DFT results

Within PBE0-D3(BJ), the gas-phase reaction SbBr3 → SbBr2 + Br is found to have an initial-state Sb-Br bond length for the ligand that is lost of 2.494 angstrom, a total Mayer-Wiberg bond order to the leaving ligand of 0.91, a relaxed force constant of the cleaved bond, before cleavage of 179 N/m, a total Bader charge of the departing ligand in the reactant complex of -0.45 e and an electronic dissociation energy to unrelaxed fragments of 287 kJ/mol.